First-principles data

Formula & Space group & Case & Theory & Result \\
\hline
BaSrZr$_{2}$O$_{6}$ (barium strontium zirconium oxide) & Amm2 & +1.5% (100) biaxial strain & DFT (PBEsol) & length of lattice vector a 8.242 angstrom; b-axis length 5.966 angstrom; unit-cell parameter c 5.983 angstrom; crystal density 5.684 g cm⁻³; average nearest-neighbor distance 2.196 angstrom; shortest O nearest-neighbour distance 2.049 angstrom \\
Sc$_{6}$CdB$_{2}$Sb & P4/mmm & ε_[001] = +1.2%, uniaxial & DFT (PBEsol) & length of lattice vector a 4.592 angstrom; unit-cell parameter c 9.397 angstrom; crystal density 4.404 g cm⁻³; average nearest-neighbor distance 2.497 angstrom; shortest Cd nearest-neighbour distance 3.247 angstrom; longest center-to-vertex distance in the Cd coordination polyhedron 3.277 angstrom \\